Computed values

Within r²SCAN+rVV10, the polar Pca2₁ phase of HfO<sub>2</sub> doped with N on 3.12% of anion sites and compensated by vacancies on 1.56% of O sites ((111) film strained -2% biaxially, Hf<sub>32</sub>O<sub>61</sub>N<sub>2</sub> model cell, polarization reversed uniformly by way of the tetragonal structure) (remark: the tetragonal structure is distorted) is found to have a mean displacement of the anion sublattice relative to the cation sublattice of 0.550 angstrom and a path-averaged effective charge of an anion of -1.97 e.